Computed values

Compound & Space group & Case & Method & Result \\
\hline
InGa₃Al₂N₆ & Cm & substitutional O impurity at the N site (next to 3 Al and 1 Ga), substituted fraction x = 1/18 & r2SCAN & unit-cell edge length a 11.88 angstrom; b lattice parameter 3.214 angstrom; lattice parameter c 7.678 angstrom; mean dopant–neighbour distance over the 4 closest atoms 1.994 angstrom; volume change per atom 0.850 % \\
Zr₂OsCu & P4/mmm & - & PBE & unit-cell edge length a 3.261 angstrom; lattice parameter c 6.639 angstrom; crystal density 10.26 g/cm3; mean NN distance 2.838 angstrom; shortest interatomic distance 2.835 angstrom \\